First-principles data

According to PBEsol on HSE06 geometries, the Be_Ga-Fe_Ga complex in wurtzite gallium mononitride [No. 186] (charge -1, spin 5/2, about C1 symmetry, nucleus: Ga with 4 N at 1.94 to 1.96 Å, 3.24 Å from the atom with the most spin) (remark: the isotropic part lacks core polarization) has an isotropic hf interaction constant a of ⁶⁹Ga of 10.9 MHz and an anisotropic part (A∥ − a_iso)/2 of the ⁶⁹Ga hyperfine interaction of 1.06 MHz.